OFR2 gives tetragonal CsHI₂ (I4/mcm) a CBM effective mass of 0.70 m_0.

PBEsol gives trigonal Sn₃Zn₃Se₅Te (P3m1) a density ρ of 6.531 g/cc, a mean nearest-neighbour distance of 2.758 Å, a lattice constant a of 3.984 Å, a lattice parameter c of 19.88 Å and a mean bond length between the Zn site and its 6 nearest neighbours of 2.720 Å.

PBE0 predicts that monoclinic GeSe₂ (P2₁/c) (lattice parameters set to SiSe₂ values) has a computed electronic band gap of 3.11 eV. Experiment gives unstrained GeSe2 (amorphous) an optical gap of 2.2 eV (optical absorption).

r2SCAN predicts that orthorhombic ordered Hf₀.₅Zr₁.₅MoSi₂ (Amm2) ((001) plane strained biaxially by -1%) has a density of electronic states g(E) within roughly 0.2 eV on either side of the Fermi level of 0.320 states/eV per atom, an elastic strain energy of 3.695 meV atom⁻¹ and an average in-plane normal stress (+ tensile, − compressive) of -3.537 GPa.